Simulation summary

We ran HSE06 on a (01-12)-oriented surface of GaCr<sub>3</sub>HfSe<sub>8</sub> [R3m] (top layer 3 Se, then Cr<sub>2</sub>Se, from the bulk band edges) and found that its ionization potential is 6.2 eV.

We ran HSE06 on the (3-2-12) surface of Sr6YRh(BO3)6 [R-3] (ending in O over O, O and O, from the bulk band edges) and found that its ionization potential is 6.4 eV.

We ran r2SCAN on a (110)-oriented surface of BaAl<sub>4</sub>S<sub>7</sub> [Pmn2<sub>1</sub>] (top layer S, then Ba, from the bulk band edges) and found that its ionization potential is 6.3 eV.

We ran HSE06 on a (331)-oriented surface of Li<sub>2</sub>AgSb [F-43m] (top layer a half layer of Li, then Ag, from the bulk band edges) and found that its ionization potential is 3.5 eV.

When a (001)-oriented surface of Ba<sub>2</sub>Mg<sub>2</sub>P<sub>3</sub> [C2/m] (top layer P, then Mg and Ba, from the bulk band edges) is calculated with HSE06, the ionization potential is 4.7 eV.

When a (110)-oriented surface of AgZn<sub>2</sub>GaSe<sub>4</sub> [I-42m] (top layer AgGaSe<sub>2</sub>, then Se, from the bulk band edges) is calculated with HSE06, the ionization potential is 6.1 eV.

We ran r2SCAN on the (103) surface of CaB2C2 [I4/mcm] (ending in BC over Ca, from the bulk band edges) and found that its ionization potential is 3.8 eV.

We ran HSE06 on a (001)-oriented surface of potassium tetrachlorocobaltate(II) [P2<sub>1</sub>/c] (top layer K, then Cl, from the bulk band edges) and found that its ionization potential is 6.4 eV.

When the (100) surface of SnRuTe [P21/c] (ending in Te over Ru, from the bulk band edges) is calculated with r2SCAN, the ionization potential is 5.0 eV.

We ran r2SCAN+rVV10 on the (110) surface of RbInS2 [C2/c] (ending in 2 S over In, from the bulk band edges) and found that its ionization potential is 5.7 eV.

We ran r2SCAN+rVV10 on a (110)-oriented C₂H₇N₄NaO₂ surface [Pnma] (outermost layer H (out of H₄N₄), subsurface H (out of NaCHO₂), C (out of CHN₂), a half layer of H, HN₂ (out of CHN₂), NaCO₂ (out of NaCHO₂), H, H₃N₄ (out of H₄N₄) and H, from the bulk band edges) and found that its ionization potential is 6.7 eV.

When a (010)-oriented surface of LiBH<sub>4</sub>·H<sub>2</sub>O [P2<sub>1</sub>/c] (top layer 2 H, then O, from the bulk band edges) is calculated with r2SCAN+rVV10, the ionization potential is 7.6 eV.